First-principles data

amorphous SiO2 with 4.1 OH per 100 Å² of surface, reaction O-H* + MoCp2H2 → O-MoH(C5H5)2* + H2 (MoCp2H2 = bis(cyclopentadienyl)dihydridomolybdenum), 1.45 nm² of surface per supercell by HSE06-D3(BJ)//r2SCAN+rVV10 (remark: not checked against measurements; one patch of a glass that a learned potential made; the reference surface relaxed to a lower form; the slab has a lower form; the surface rearranged as it relaxed) => reaction energy (from the separated reactants to the adsorbed products) -0.89 eV, reaction energy (from the separated reactants to the separated products) -0.81 eV, desorption energy of the gaseous product 0.08 eV
InGaZnO4 with an amorphous structure, In atom (bonded to 5 O; 3.50 Å from the defect) at an O vacancy holding two H (charge 0; as two H on metals; the missing O was bonded to 1 In, 1 Ga and 1 Zn; nearest metals Ga at 1.8 Å, Zn at 2.2 Å, In at 2.3 Å, Zn at 2.8 Å and Ga at 3.6 Å) by HSE06 on r2SCAN geometries (remark: such values missed their lab check, which had only other elements; a learned potential made the glass; includes a lasting rearrangement of the glass) => quadrupole coupling C_Q of ¹¹⁵In 224 MHz
alpha-germanium monotelluride (space group R3m, no. 160), substitutional Li impurity at the Ge site (Li_Ge), using elemental reference phases for the atomic chemical potentials by HSE06 (remark: not checked against measurements) => formation energy with Fermi level in mid gap -1.98 eV, most stable charge with Fermi level in mid gap -1 e, formation energy with Fermi level at valence band top (charge -1) -1.61 eV
oxygen-deficient Zn-doped rutile TiO2 (2 Ti-site Zn and 2 O vacancies in 8 f.u.), stress-free P1 phase, most stable arrangement tested, ideal rutile frame with a ≤ b, single-domain state at fixed strain and 0 K by LDA (remark: the same calculation in r2SCAN+rVV10 missed its lab check; the rutile cell is probably only metastable; the cell is polar, so this may be a frozen ferroelectric's response; undoped rutile TiO2 comes out much too soft) => mean static permittivity 30.9, static permittivity along a 34.2, static permittivity along b 33.8, static permittivity along c 24.7